DFT results

formula  space group  functional  formation energy from the elements [eV atom⁻¹]
hexagonal Mo2Ni3Ge  P6_3/mmc  DFT (r2SCAN)  -0.2
cubic ZrIrCu4  F-43m  DFT (r2SCAN)  -0.3
orthorhombic HfCoSi  Pnma  DFT (r2SCAN)  -0.8
La4ZnIn  C2/m  DFT (r2SCAN)  -0.3